DFT results

With r2SCAN, we obtain for an O vacancy with 2 N in place of 2 O beside it near the interface of orthorhombic Hf0.5Zr0.5O2(100) on amorphous Al2O3 (d_int = 0.0 Å (in a-Al2O3, from interface #1)) (remark: one site in one model; involves a charge at which two N have bonded as N2 or its anion; includes a wider rearrangement of the stack; the same calculation in HSE06 missed its lab check) a transition level above valence band of orthorhombic Hf0.5Zr0.5O2 (+4/+2) of 1.53 eV.